crystal & case & method & ²⁵Mg nuclear quadrupole coupling constant [MHz] & local spin population from Voronoi analysis [electrons] \\
\hline
rocksalt magnesium oxide & Ag substitutional on Mg ($\mathrm{Ag_{Mg}}$), charge +1, spin 1, about Oh symmetry, nucleus: Mg with 6 O at 2.06 to 2.11 Å, 4.25 Å from the atom with the most spin, mean of 6 alike & r²SCAN on HSE06 geometries & 0.97 & 0.009 \\